First-principles data

* (010)-oriented SrAgBiSe3 surface in P2_1/m, 8.4 Å thin film: HSE06 hybrid DFT mean distance to the nearest neighbour 2.717 Å, distance between the film's outermost nuclei 9.044 Å, shortest distance between two atoms 2.486 Å
* (010)-oriented Y2NiGe6 surface in Amm2, 5.9 Å thin film: DFT (PBEsol) surface energy 1.25 J/m²